Calculated properties

As substituting for Al near the interface of Al2O3 with the cation-terminated In0.5Ga0.5As(001) surface, 3.2 Å into the amorphous Al2O3 from interface 1, the upper cation-terminated (001) face of In0.5Ga0.5As against Al2O3, at a site bonded to 4 O | r2SCAN (remark: one site in one model; one charge is only metastable; not converged with the cell's size; the same calculation in HSE06 missed its lab check) | transition level above valence band of In0.5Ga0.5As (+2/0): -0.38 eV | transition level above valence band of In0.5Ga0.5As (+1/0): -1.36 eV